Computed values

Compound & Symmetry & System & Functional & Remark & Net magnetic moment [μB per atom] \\
\hline
NpO2 & Fm-3m & (110) surface, 5.6 Å film & DFT (r2SCAN) & - & 1.00 \\
PrTiGe(100) surface & P4/nmm, no. 129 & 4.0 Å film & PBEsol+SOC & - & 1.15 \\
TiRh2Co & C2/m, no. 12 & - & DFT (PBEsol) & - & 0.06 \\
TaRuFeAl(110) surface & F-43m, no. 216 & 4.2 Å film & r2SCAN+rVV10 & - & 0.43 \\
L21 TmPd2Sn(110) surface & - & 4.7 Å film & PBEsol+U & - & 0.26 \\
VFeCo4B8 & C2/m, no. 12 & - & DFT (PBEsol) & - & 0.15 \\
Mn2FeCo & R3m & - & DFT (r2SCAN) & - & 3.04 \\
ordered Co2Si0.75Ge0.25 & Pm, no. 6 & - & hybrid DFT (HSE06) & doubtful: the cells may be in different spin or electronic states, so their differences needn't come from the stated change & 0.70 \\
HfTaMn2 & Fm-3m, no. 225 & - & DFT (PBEsol) & - & 0.11 \\
GdScO3(001) surface & P21/m, no. 11 & 12.0 Å film & hybrid DFT (HSE06) & - & 1.40 \\
MnPdTe4 & - & (010) slab, about 8 Å thick ({11-20} on the underlying hexagonal axes), with Cd for the outermost Mn & HSE12s & - & 0.30 \\
Co5Ni(10-10) surface & P-62m, no. 189 & 7.4 Å film & DFT (PBEsol) & - & 1.56 \\
TbNiSb2 & P4/nmm & (100) surface, 4.3 Å film & PBEsol+SOC & - & 1.45 \\
NiAgCu3(11-20) surface & R3m, no. 160 & 6.5 Å film & DFT (r2SCAN) & - & 0.14 \\
CoSn & Pm-3m, no. 221 & - & WC & - & 0.30 \\
Rh4Co(100) surface & C2/m, no. 12 & 11.4 Å film & DFT (PBEsol) & - & 0.42 \\